First-principles data

BEEF-vdW run on rhombohedral PtLa₈As₃Te₄ (R3̄m) finished: density of states within about 0.4 eV of the Fermi level = 0.688 states/eV per atom
mTASK run on rhombohedral AuLiH₂ (112̄0) surface (R3̄m), 4.7 Å film finished: electron affinity = 1.7 eV
DFT-PBEsol run on tetragonal Cu₄Ni₃Co (P4mm) finished: density of states within about 0.4 eV of the Fermi level = 0.881 states/eV per atom, spin polarisation near the Fermi level = -54.64 %, largest spin moment on one atom = 1.657 μB
DFT-r2SCAN run on tetragonal Al₅CoTa (P4/mmm), neutral antisite Ta on the Al sublattice (12-fold site), 28-atom cell, from the pure elements finished: formation energy = -0.2 eV
DFT-r2SCAN run on TiZn3 (P63/mmc), (0001) surface, 10.7 Å film finished: density of states within about 0.2 eV of the Fermi level = 0.821 states/eV per atom
DFT-PBEsol run on orthorhombic Ta₃ZrC₄ (Pmmm), neutral missing Ta atom (site 2 of 2), 32-atom cell, from the pure elements (remark: doubtful) finished: formation energy = 5.4 eV
MACE-MPA-0 (machine-learned potential) run on tetragonal Sn₃Pd₁₂Sc (P4/mmm), neutral missing Sn atom (site 1 of 2), 32-atom cell, from the pure elements finished: formation energy = 3.3 eV
DFT-HSE06 run on orthorhombic Cr₄Nb₄CN₃ (Amm2), O incorporated on the N sublattice (site 2 of 2), 1 in 6 finished: density of states within about 0.4 eV of the Fermi level = 0.261 states/eV per atom
DFT-HSE06 run on tetragonal Ga₂AgPtSr (100) surface (P4/nmm), 8.8 Å film finished: work function = 3.6 eV
DFT-r2SCAN run on rhombohedral Hf₂Be₁₇ (R3̄m), Ti incorporated on the Hf sublattice, 1 in 4 finished: substitution energy = 0.4 eV
MS-PBEl run on monoclinic Al₃In₂P₂Sb₃ (Cm), neutral O interstitial defect, 30-atom cell, from the pure elements (remark: doubtful: it includes the strain energy of another functional's geometry) finished: formation energy = -2.9 eV
HISS run on Rh3Pt (I4/mmm) finished: theoretical band gap = 0.0 eV
WC run on W2Al5 (P4/mbm), (100) surface, 13.7 Å film (remark: doubtful) finished: density of states within about 0.2 eV of the Fermi level = 0.547 states/eV per atom
DFT-HSE06 run on Zr3CN (R3m), Ti substituting for Zr (next to 3 N), 1 in 21 (remark: doubtful: it includes the strain energy of another functional's geometry) finished: substitution energy = 0.0 eV
DFT-HSE06 run on orthorhombic Ni₂SrBa₃H₈ (Amm2) finished: mean distance from Ba to its 8 nearest neighbours = 2.711 Å
LDA+U run on YWO4 (C2/c) finished: density of states within about 0.4 eV of the Fermi level = 0.474 states/eV per atom